First-principles data

crystal & symmetry & case & theory & computed bandgap energy [eV] & expt. \\
\hline
Cs2NbI6 & Fm-3m, No. 225 & biaxially strained by +1.2% in the (110) plane & PBEsol+DMFT & 0.00 & - \\
CoPt3Fe4 & C2/m, No. 12 & - & HSE06 hybrid DFT & 0.00 & - \\
beryllium monoxide & P4_2/mnm, No. 136 & - & GW (G₀W₀@PBE) & 9.96 & BeO (P63mc): band gap 10.59 eV (ground-state structure, not zinc-blende; at Γ) \\
BaPbTi2O6 & Amm2, No. 38 & - & AM05 & 2.25 & - \\